DFT results

1. Ta(NMe2)5 adsorbed on bare In0.5Ga0.5As(110), coverage 0.51 per nm², intact: r2SCAN+rVV10 (remark: the alloy is an ordered stand-in) closest bonding distance of adsorbate Ta to surface As 3.06 Å, closest bonding distance of adsorbate N to surface In 2.25 Å, largest Δr(Ta–N) upon adsorption 0.293 Å, largest Δr(C–N) upon adsorption 0.030 Å